DFT results

[PBE] MnAl2Te4 [I-42m], +3.6% shear strain between [001] and [100]: me* = 0.71 mₑ
[LDA] AgLiO₆Ta₂ [Cmmm]: me* = 0.41 mₑ